First-principles data

With PET-OMAD-S (machine-learned potential), we obtain for ordered CaAl₂Se₁.₅S₂.₅ (space group P1) an excess enthalpy over a mechanical mixture of Cccm CaAl₂Se₄ and Cccm CaAl₂S₄ of 8.459 meV/atom.